Simulation summary

- Ti₆BSn₂ [P6̄2m], Sb replacing Sn (Sb_Sn), substituted fraction x = 1/6: DFT-PBE lattice constant a 7.141 Å, lattice constant c 3.454 Å, mean distance from the doped site to its 9 nearest neighbours 2.844 Å, change in volume per atom -0.270 %
- CoNiSi₂ [Pmc2₁], Sn replacing Si (Sn_Si) (next to 4 Co, 2 Ni and 2 Si), substituted fraction x = 1/16: DFT-r2SCAN lattice constant a 3.165 Å, lattice constant b 5.802 Å, lattice constant c 5.212 Å, mean distance from the doped site to its 8 nearest neighbours 2.556 Å, change in volume per atom 2.400 %